Simulation summary

Q: What does HSE06, on the structure from r2SCAN+U, of the electrons alone, at long wavelengths give for pyrophanite (manganese(II) titanate) (space group R-3, no. 148)?
A: The refractive index is 2.248 and the birefringence δ is 0.175.
When it is measured, the refractive index is 2.21 (pyrophanite, at 589 nm, along c) and the size of the birefringence is 0.27 (pyrophanite, at 589 nm).